First-principles data

compound	symmetry	method	result
ScNi2Ga	P63/mmc	DFT (r2SCAN)	mean atoms-in-molecules (AIM) basin volume for Sc 10.6 Å3; mean atoms-in-molecules (AIM) basin volume for Ni 15.5 Å3; mean atoms-in-molecules (AIM) basin volume for Ga 15.5 Å3
Ti6ZnAl2	C2/m	DFT (r2SCAN)	mean atoms-in-molecules (AIM) basin volume for Ti 14.2 Å3; mean atoms-in-molecules (AIM) basin volume for Zn 19.5 Å3; mean atoms-in-molecules (AIM) basin volume for Al 21.2 Å3
TaV2MoO6	R3	r2SCAN+U	mean atoms-in-molecules (AIM) basin volume for Ta 9.2 Å3; mean atoms-in-molecules (AIM) basin volume for V 9.4 Å3; mean atoms-in-molecules (AIM) basin volume for Mo 12.3 Å3; mean atoms-in-molecules (AIM) basin volume for O 12.1 Å3
(H3O)2SnF6·2H2O	P21/c	r2SCAN+rVV10	mean atoms-in-molecules (AIM) basin volume for Sn 9.3 Å3; mean atoms-in-molecules (AIM) basin volume for O 19.3 Å3; mean atoms-in-molecules (AIM) basin volume for H 1.5 Å3; mean atoms-in-molecules (AIM) basin volume for F 16.2 Å3
Ba3Rh3In2	Pnma	DFT (r2SCAN)	mean atoms-in-molecules (AIM) basin volume for Ba 29.6 Å3; mean atoms-in-molecules (AIM) basin volume for Rh 29.8 Å3; mean atoms-in-molecules (AIM) basin volume for In 25.8 Å3
BaY(BO3)2	C2/c	DFT (r2SCAN)	mean atoms-in-molecules (AIM) basin volume for Ba 23.8 Å3; mean atoms-in-molecules (AIM) basin volume for Y 12.2 Å3; mean atoms-in-molecules (AIM) basin volume for B 1.6 Å3; mean atoms-in-molecules (AIM) basin volume for O 15.8 Å3
Ca2PdGa10	I4/mmm	DFT (r2SCAN)	mean atoms-in-molecules (AIM) basin volume for Ca 14.8 Å3; mean atoms-in-molecules (AIM) basin volume for Pd 20.1 Å3; mean atoms-in-molecules (AIM) basin volume for Ga 20.0 Å3
Rb2HgCl2F2	I4/mmm	r2SCAN+rVV10	mean atoms-in-molecules (AIM) basin volume for Rb 26.0 Å3; mean atoms-in-molecules (AIM) basin volume for Hg 17.9 Å3; mean atoms-in-molecules (AIM) basin volume for Cl 34.6 Å3; mean atoms-in-molecules (AIM) basin volume for F 14.7 Å3
SrAsF5	Pbcm	DFT (r2SCAN)	mean atoms-in-molecules (AIM) basin volume for Sr 16.3 Å3; mean atoms-in-molecules (AIM) basin volume for As 14.9 Å3; mean atoms-in-molecules (AIM) basin volume for F 14.4 Å3
Nb2Rh2Pd	C2/m	DFT (r2SCAN)	mean atoms-in-molecules (AIM) basin volume for Nb 13.5 Å3; mean atoms-in-molecules (AIM) basin volume for Rh 17.1 Å3; mean atoms-in-molecules (AIM) basin volume for Pd 16.5 Å3
Sc3RuRh2	P4/mmm	DFT (r2SCAN)	mean atoms-in-molecules (AIM) basin volume for Sc 10.0 Å3; mean atoms-in-molecules (AIM) basin volume for Ru 22.7 Å3; mean atoms-in-molecules (AIM) basin volume for Rh 22.8 Å3
CaTaNi10	Pmmm	DFT (r2SCAN)	mean atoms-in-molecules (AIM) basin volume for Ca 12.1 Å3; mean atoms-in-molecules (AIM) basin volume for Ta 14.5 Å3; mean atoms-in-molecules (AIM) basin volume for Ni 12.5 Å3